r²SCAN+rVV10 gives Ca3AlSb3 (Pnma) a density ρ of 4.15 g/cc, a formation energy with respect to competing phases of -13 meV per atom and a crystal binding energy relative to isolated atoms of 3.70 eV per atom. As measured, it has a density of 4.14 g/cm³ (orthorhombic, calculated from X-ray cell). DFT-r2SCAN predicts that InMg2AgTe4 (#121) has a density ρ of 4.78 g/cc, a formation energy with respect to competing phases of 8 meV per atom and a crystal binding energy relative to isolated atoms of 2.93 eV per atom. DFT-r2SCAN predicts that Y11Mg9Co4 (Cmmm) has a density ρ of 3.99 g/cc, a formation energy with respect to competing phases of 19 meV per atom, a crystal binding energy relative to isolated atoms of 3.42 eV per atom and an electronic DOS g(EF) of 0.74 per eV per atom. DFT-r2SCAN predicts that Al2PdTc (#123) has a density ρ of 7.71 g/cc, a formation energy with respect to competing phases of -5 meV per atom, a crystal binding energy relative to isolated atoms of 5.10 eV per atom and an electronic DOS g(EF) of 0.47 per eV per atom. DFT-r2SCAN gives Rb3SiO3NH2 (#2) a density ρ of 3.63 g/cc, a formation energy with respect to competing phases of -7 meV per atom and a crystal binding energy relative to isolated atoms of 4.16 eV per atom. DFT-r2SCAN gives Co4MnTa (#216) a density ρ of 10.62 g/cc, a formation energy with respect to competing phases of 39 meV per atom, a crystal binding energy relative to isolated atoms of 5.14 eV per atom and an electronic DOS g(EF) of 0.85 per eV per atom. r²SCAN0 predicts that SnPt7Ca8F48 (#148) has a density ρ of 4.68 g/cc and a formation energy with respect to competing phases of 0 meV per atom. vdW-DF3-opt2 predicts that lead diselenide (PbSe2) (#164) has a density ρ of 7.69 g/cc, a formation energy with respect to competing phases of 241 meV per atom and an electronic DOS g(EF) of 0.73 per eV per atom. r²SCAN+rVV10 predicts that Al3Pd3ZrY2 (#38) has a density ρ of 6.51 g/cc, a formation energy with respect to competing phases of 26 meV per atom, a crystal binding energy relative to isolated atoms of 5.20 eV per atom and an electronic DOS g(EF) of 0.62 per eV per atom. r²SCAN+rVV10 gives Bi2K3I6Br3 (#164) a density ρ of 4.22 g/cc, a formation energy with respect to competing phases of 76 meV per atom and a crystal binding energy relative to isolated atoms of 2.55 eV per atom. optB86b-vdW gives silicon monotelluride (SiTe) (#160) a density ρ of 5.16 g/cc and a formation energy with respect to competing phases of 192 meV per atom. r²SCAN+rVV10 gives thallium indium sulfide-III a density ρ of 6.71 g/cc, a formation energy with respect to competing phases of -30 meV per atom and a crystal binding energy relative to isolated atoms of 3.50 eV per atom.